Simulation summary

* Ni4AgSn (C2/m, monoclinic): r²SCAN (remark: doubtful: it includes the strain energy of another functional's geometry) formation energy 0.09 eV/atom
* Ta2MoWN2 (P21/m, monoclinic): MS-PBEl (remark: doubtful: it includes the strain energy of another functional's geometry) formation energy -0.65 eV/atom